DFT-PBEsol predicts that AgAu3Al4 in I4mm, no. 107 (remark: doubtful: the cell and its end members may not have kept one structure) has a ΔE_mix vs. P4/nmm AuAl and P4/nmm AgAl of 6.044 meV atom⁻¹.